DFT results

| crystal | space group | theory | result |
|---|---|---|---|
| KNbS3 | R3m, no. 160 | LDA | arithmetic mean of the Voigt and Reuss shear moduli 21.75 GPa; Hill-averaged Young's modulus 58.96 GPa; elastic stiffness constant C11 113.5 GPa; elastic stiffness constant C12 52.28 GPa; elastic stiffness constant C13 47.90 GPa; elastic stiffness constant C33 92.24 GPa |
| O6Pb2TiZr | I4mm, no. 107 | LAK | calculated minimum vertical band gap 3.380 eV |